Computed values

Within ωB97M-V/SMD//B3LYP-D4 with no outer waters, aqueous [Ca(HO2)(H2O)6]⁺ (distorted dodecahedral, singlet, ligand bound by 1 O and 1 OH, protonated at coordinated O; ligand, in any protonation state: peroxide) is found to have a Ca–O(ligand) Wiberg bond index of 0.08, a Wiberg bond order from Ca to the ligand's OH of 0.04, a lowest Ca–H2O bond order (Wiberg) of 0.05 and a max. WBI(Ca–OH2) of 0.06.